Calculations on oxygen vacancy in TiN(001)/a-Al₂O₃/TiN(001) stack (+5.2 O/nm²) (N = 8.6×10¹³ cm⁻², 2.1 Å from the electrode's outermost plane at interface 2, site with 1 Al and 1 Ti bonds) with HSE06 (remark: one site in one model) yield a number of Bader electrons that the electrode gains from the defect of 0.79.